Computed values

Q: What does r2SCAN meta-GGA give for an As atom occupying a Si lattice site adjacent to an O atom occupying a C lattice site in 4H-silicon carbide (space group P6_3mc, hexagonal) (minimum-energy configuration at every charge state) (remark: the pair may not be bound; not checked against measurements)?
A: The lowest principal value of the elastic dipole tensor for q = +3, EF = E_VBM (positive = expansive) is -1.2 eV, the intermediate principal value of the force dipole tensor (elastic dipole, positive for dilation of the crystal) in the +3 charge state, EF at the valence band top is 5.7 eV and the most positive principal value of the elastic dipole tensor for charge state +3, Fermi level pinned at the VBM (positive for an expansive defect) is 5.7 eV.

Task: estimate the r2SCAN meta-GGA result for the O self-interstitial in cubic indium(III) oxide (minimum-energy configuration at every charge state) (remark: not checked against measurements).
Answer: lowest principal value of the elastic dipole tensor for q = +2, EF = E_VBM (positive = expansive) 7.3 eV, intermediate principal value of the force dipole tensor (elastic dipole, positive for dilation of the crystal) in the +2 charge state, EF at the valence band top 12.1 eV and most positive principal value of the elastic dipole tensor for charge state +2, Fermi level pinned at the VBM (positive for an expansive defect) 17.1 eV

Q: What does DD-r²SCAN give for a N antisite on the Al site in 2H-aluminum nitride (minimum-energy configuration at every charge state) (remark: not checked against measurements)?
A: The algebraically smallest eigenvalue of Pij, the elastic dipole tensor, in the 0 charge state (positive if the crystal expands) is -14.2 eV, the P2 (q = 0), elastic dipole tensor eigenvalue with P1 ≤ P2 ≤ P3 (positive for expansion) is -13.9 eV and the P1 in the 0 charge state (elastic dipole principal values ordered P1 ≥ P2 ≥ P3, positive for dilatation of the crystal) is 4.1 eV.

Task: estimate the HSE06 hybrid DFT result for a W atom occupying an Al lattice site in alpha-aluminum oxide (minimum-energy configuration at every charge state) (remark: the supercell may bias an open shell's anisotropy; not checked against measurements).
Answer: lowest principal value of the elastic dipole tensor for q = +1, EF = E_VBM (positive = expansive) 10.5 eV, intermediate principal value of the force dipole tensor (elastic dipole, positive for dilation of the crystal) in the +1 charge state, EF at the valence band top 12.1 eV and most positive principal value of the elastic dipole tensor for charge state +1, Fermi level pinned at the VBM (positive for an expansive defect) 19.1 eV

Task: estimate the DD-r²SCAN result for an oxygen divacancy in monoclinic IGZO (space group P2/m, monoclinic) (cation-ordered structure, lowest-energy configuration for each charge state) (remark: not checked against measurements).
Answer: algebraically smallest eigenvalue of Pij, the elastic dipole tensor, in the 0 charge state (positive if the crystal expands) -18.4 eV, P2 (q = 0), elastic dipole tensor eigenvalue with P1 ≤ P2 ≤ P3 (positive for expansion) -17.0 eV and P1 in the 0 charge state (elastic dipole principal values ordered P1 ≥ P2 ≥ P3, positive for dilatation of the crystal) -7.6 eV

Task: estimate the HSE06 hybrid DFT result for As on a lattice site adjacent to Zn on a lattice site in c-silicon (minimum-energy configuration at every charge state).
Answer: lowest principal value of the elastic dipole tensor for q = -1, EF = E_VBM (positive = expansive) 2.4 eV, intermediate principal value of the force dipole tensor (elastic dipole, positive for dilation of the crystal) in the -1 charge state, EF at the valence band top 2.7 eV and most positive principal value of the elastic dipole tensor for charge state -1, Fermi level pinned at the VBM (positive for an expansive defect) 2.7 eV

Q: What does r2SCAN meta-GGA give for Br on O's site in alpha-quartz SiO2 (space group P3221) (in its lowest form at each charge) (remark: not checked against measurements)?
A: The lowest principal value of the elastic dipole tensor for q = +1, EF = E_VBM (positive = expansive) is 1.8 eV, the intermediate principal value of the force dipole tensor (elastic dipole, positive for dilation of the crystal) in the +1 charge state, EF at the valence band top is 3.8 eV and the most positive principal value of the elastic dipole tensor for charge state +1, Fermi level pinned at the VBM (positive for an expansive defect) is 10.5 eV.

Q: What does DFT (PBEsol) give for a Cu interstitial in monoclinic hafnia (space group P2_1/c, monoclinic) (in the lowest-energy configuration along its migration path) (remark: a rival form or path lies close; the supercell may bias an open shell's anisotropy; not checked against measurements)?
A: The lowest principal value of the elastic dipole tensor for q = +2, EF = E_VBM (positive = expansive) is 1.6 eV, the intermediate principal value of the force dipole tensor (elastic dipole, positive for dilation of the crystal) in the +2 charge state, EF at the valence band top is 8.2 eV and the most positive principal value of the elastic dipole tensor for charge state +2, Fermi level pinned at the VBM (positive for an expansive defect) is 12.3 eV.